First-principles data

Cu2CdSi0.25Ge0.75S4 (Pmn21, No. 31), disordered solid solution by HSE06 -> theoretical bandgap energy 1.82 eV
TiSi2O6 (100) surface (C2/c, No. 15), O termination above Ti, from the bulk band edges by HSE06 -> E_vac − E_CBM 4.00 eV
Y3Ag2Al7 (R-3m, No. 166), Si at infinite dilution by r²SCAN (remark: it replaces Al) -> ΔH_soln (at solute saturation) 0.35 eV, volume change -4.9 Å³ per solute atom
ordered MgSe0.2S0.8 (I4/mmm, No. 139), aluminum substituting for magnesium, site 4e at 0 0 0.2, in the growth that favours it most by r2SCAN with HSE06 band edges (remark: further charges may be stable) -> defect formation energy of the +1 charge state for EF at the valence band edge -1.72 eV, defect formation energy of the -1 charge state for EF at the valence band edge 5.01 eV